Calculated properties

When the neutral Li$_{\mathrm{i}}$ defect in K$_2$GeAs$_2$ (Ibam, #72) (vs. pure elements, 30 atoms/cell) is calculated with revPBE+D3(BJ) (remark: doubtful: it includes the strain energy of another functional's geometry), the energy of formation is -0.11 eV. When the neutral v$_{\mathrm{Sc}}$ defect in ScIn$_2$AlN$_4$ (C2/m, #12) (vs. pure elements, 32 atoms/cell) is calculated with DFT (r2SCAN) (remark: doubtful: it includes the strain energy of another functional's geometry), the energy of formation is 9.24 eV. When a neutral Si vacancy (site 2 of 2) in GeSi3O8 (P-4) (24-atom cell, from the pure elements) is calculated with LAK (remark: doubtful: it includes the strain energy of another functional's geometry), the energy of formation is 16.16 eV. We ran SevenNet-l3i5 (machine-learned potential) on the neutral Cu$_{\mathrm{i}}$ defect in rhombohedral LaOF (R$\bar{3}$m, #166) (vs. pure elements, 24 atoms/cell) and found that its energy of formation is 4.10 eV. We ran DFT (PBEsol) on the neutral v$_{\mathrm{Si}}$ defect in Ti$_2$SiGe (Pmmm, #47) (vs. pure elements, 32 atoms/cell) and found that its energy of formation is 2.10 eV. When the neutral v$_{\mathrm{Sn}}$ defect (site 2 of 3) in GeSiCSn (P3m1, #156) (vs. pure elements, 36 atoms/cell) is calculated with SCAN (remark: doubtful: it includes the strain energy of another functional's geometry), the energy of formation is -1.57 eV. We ran MACE-MPA-0 (machine-learned potential) on the neutral v$_{\mathrm{Cu}}$ defect in Li$_2$CuO$_2$ (Immm, #71) (vs. pure elements, 25 atoms/cell) and found that its energy of formation is 1.52 eV. We ran DFT-LDA on a neutral Sb vacancy in K3TaSb2O9 (P-3m1) (30-atom cell, from the pure elements) and found that its energy of formation is 13.64 eV. We ran DFT-LDA on the neutral v$_{\mathrm{Ge}}$ defect (site 5 of 6) in Ge$_3$Si (P3m1, #156) (supercell of 32 atoms, under germanium-rich conditions) (remark: doubtful) and found that its energy of formation is 2.37 eV. We ran DFT (r2SCAN) on the neutral H$_{\mathrm{i}}$ defect in ZrOSe (P4/nmm, #129) (vs. pure elements, 24 atoms/cell) and found that its energy of formation is 2.22 eV. When the neutral v$_{\mathrm{C}}$ defect in Ta$_2$NbCN$_2$ (P1, #1) (vs. pure elements, 36 atoms/cell) is calculated with DFT (PBE), the energy of formation is 1.04 eV. We ran DFT (PBEsol) on the neutral Ag$_{\mathrm{As}}$ defect (next to 3 Ag) in Sr$_2$PtAgAs$_2$ (P$\bar{6}$m2, #187) (vs. pure elements, 24 atoms/cell) and found that its energy of formation is 1.91 eV. We ran DFT (r2SCAN) on the neutral v$_{\mathrm{Mo}}$ defect (site 2 of 2) in W$_2$MoN$_3$ (P3m1, #156) (vs. pure elements, 48 atoms/cell) (remark: doubtful: it includes the strain energy of another functional's geometry) and found that its energy of formation is 1.35 eV. We ran DFT (PBEsol) on the neutral v$_{\mathrm{Si}}$ defect (site 1 of 4) in Sn$_3$Si$_5$ (Amm2, #38) (supercell of 32 atoms, under silicon-rich conditions) and found that its energy of formation is 1.56 eV. When the neutral Zn$_{\mathrm{Hg}}$ defect in HgZnTe$_2$ (P6$_3$mc, #186) (vs. pure elements, 32 atoms/cell) is calculated with PET-OMAD-S (machine-learned potential), the energy of formation is -0.57 eV. When the neutral Se$_{\mathrm{S}}$ defect in MoSSe (Pnma, #62) (vs. pure elements, 24 atoms/cell) is calculated with rVV10, the energy of formation is 0.58 eV. When a neutral P vacancy (site 1 of 4) in TaNb6P7 (P-6m2) (42-atom cell, from the pure elements) is calculated with DFT (PBE) (remark: doubtful), the energy of formation is 3.85 eV. We ran rev-vdW-DF2 on the neutral v$_{\mathrm{W}}$ defect in ZrWS$_3$Se (P3m1, #156) (vs. pure elements, 24 atoms/cell) and found that its energy of formation is 5.46 eV. When a neutral Zr-on-Hf antisite in HfZrC2 (P4/mmm) (32-atom cell, from the pure elements) is calculated with revPBE (remark: doubtful: it includes the strain energy of another functional's geometry), the energy of formation is 0.14 eV. When the neutral H$_{\mathrm{i}}$ defect in MgZn$_5$Se$_3$Te$_3$ (P3m1, #156) (vs. pure elements, 36 atoms/cell) is calculated with PET-OMat-S (machine-learned potential), the energy of formation is 0.93 eV. We ran SevenNet-0+D3(BJ) (machine-learned potential) on the neutral v$_{\mathrm{S}}$ defect (next to 2 Sb) in BiSbS$_3$ (Cm, #8) (vs. pure elements, 30 atoms/cell) and found that its energy of formation is 0.77 eV. When the neutral v$_{\mathrm{Sn}}$ defect (next to 5 S and 1 Se) in a sheet of TiSn$_3$S$_7$Se (vs. pure elements, 36 atoms/cell) is calculated with DFT (r2SCAN), the energy of formation is 3.53 eV. We ran PET-OMat-S+D3(BJ) (machine-learned potential) on the neutral v$_{\mathrm{N}}$ defect (site 5 of 8) in GeSi$_5$N$_8$ (Pm, #6) (vs. pure elements, 28 atoms/cell) and found that its energy of formation is 4.18 eV. When the neutral v$_{\mathrm{Al}}$ defect (site 1 of 2) in In$_3$Al$_2$P$_5$ (Cm, #8) (vs. pure elements, 30 atoms/cell) is calculated with DFT (PBE), the energy of formation is 4.75 eV.